Computed values

Crystal; Space group; System; Functional; Remark; Vertical photoionization energy (hole release from charge +2) [eV]
monoclinic HfO2; P2_1/c, monoclinic; Ca-vacancy pair (CaHf–VO), O site with Hf coordination number 3 and average bond distance 2.08 Å, supercell moment 0 μB for charge +2, 1 μB for charge +1, metastable atomic arrangement for charge +1; DFT-r2SCAN; "one charge is never the lowest (negative U); the host also self-traps holes; such energies were too low in their lab check"; 3.99